Computed values

HSE06 + SOC run on maricite-type AgMgVO4, n-type carriers finished: Seebeck coefficient at 300 K (doping 1e+18 per cm³) = -512 μV/K, Seebeck coefficient at 300 K (doping 1e+19 per cm³) = -317 μV/K, Seebeck coefficient at 300 K (doping 1e+20 per cm³) = -147 μV/K, Seebeck coefficient at 300 K (doping 1e+21 per cm³) = -82 μV/K
r²SCAN + SOC run on K2P2S6 (Immm, no. 71), n-type carriers finished: Seebeck coefficient at 300 K (doping 1e+18 per cm³) = -566 μV/K, Seebeck coefficient at 300 K (doping 1e+19 per cm³) = -369 μV/K, Seebeck coefficient at 300 K (doping 1e+20 per cm³) = -185 μV/K, Seebeck coefficient at 300 K (doping 1e+21 per cm³) = -46 μV/K
HSE06 + SOC run on AgCuCdSiSe4 (I-4, no. 82), mobile holes (h⁺) finished: Seebeck coefficient at 300 K (doping 1e+18 per cm³) = 492 μV/K, Seebeck coefficient at 300 K (doping 1e+19 per cm³) = 306 μV/K, Seebeck coefficient at 300 K (doping 1e+20 per cm³) = 159 μV/K, Seebeck coefficient at 300 K (doping 1e+21 per cm³) = 80 μV/K
r²SCAN + SOC run on RbCd(CO3)F (P-6c2, no. 188), n-type carriers finished: Seebeck coefficient at 300 K (doping 1e+18 per cm³) = -420 μV/K, Seebeck coefficient at 300 K (doping 1e+19 per cm³) = -228 μV/K, Seebeck coefficient at 300 K (doping 1e+20 per cm³) = -74 μV/K
r²SCAN + SOC run on BaZn3V2O8(OH)2 (R-3m, no. 166), n-type carriers finished: Seebeck coefficient at 300 K (doping 1e+18 per cm³) = -714 μV/K, Seebeck coefficient at 300 K (doping 1e+19 per cm³) = -516 μV/K, Seebeck coefficient at 300 K (doping 1e+20 per cm³) = -319 μV/K, Seebeck coefficient at 300 K (doping 1e+21 per cm³) = -129 μV/K
r²SCAN + SOC run on YCrO4F (C2/m, no. 12), mobile holes (h⁺) (remark: The holes are so heavy that they may hop rather than move in bands, which the calculation assumes) finished: Seebeck coefficient at 300 K (doping 1e+18 per cm³) = 778 μV/K, Seebeck coefficient at 300 K (doping 1e+19 per cm³) = 579 μV/K, Seebeck coefficient at 300 K (doping 1e+20 per cm³) = 381 μV/K, Seebeck coefficient at 300 K (doping 1e+21 per cm³) = 183 μV/K
HSE06 + SOC run on YCl3 (C2/m, no. 12), mobile holes (h⁺) finished: Seebeck coefficient at 300 K (doping 1e+18 per cm³) = 603 μV/K, Seebeck coefficient at 300 K (doping 1e+19 per cm³) = 406 μV/K, Seebeck coefficient at 300 K (doping 1e+20 per cm³) = 216 μV/K, Seebeck coefficient at 300 K (doping 1e+21 per cm³) = 76 μV/K
r²SCAN + SOC run on Cu2ZnSnS4 (P-42m, no. 111), n-type carriers (remark: The undoped crystal's own electrons and holes change the coefficient by 10 μV/K or more up to 10¹⁸ per cm³ at 300 K, up to 10¹⁹ at 600 K and up to 10²⁰ at 900 K, and the second set's often at heavier doping and lower temperature too. Those values hang on the gap, and on giving electrons and holes the same relaxation time. r2SCAN usually makes a gap too narrow. HSE06 gives these bands a gap of 0.98 eV) finished: Seebeck coefficient at 300 K (doping 1e+18 per cm³) = -301 μV/K, Seebeck coefficient at 300 K (doping 1e+19 per cm³) = -170 μV/K, Seebeck coefficient at 300 K (doping 1e+20 per cm³) = -56 μV/K